Calculated properties

| compound | symmetry | theory | mean bond length at the I site for 2-fold coordination [Å] | mean bond length at the Br site for 2-fold coordination [Å] |
|---|---|---|---|---|
| ordered IrI2.5Br0.5 | No. 8 | r2SCAN+rVV10 | 2.661 | 2.548 |
| Tl3Cs2IBr4 | No. 8 | HSE06 | 3.397 | 3.321 |
| Cs2Pb2IBr5 | Cm | r2SCAN | 3.227 | 3.058 |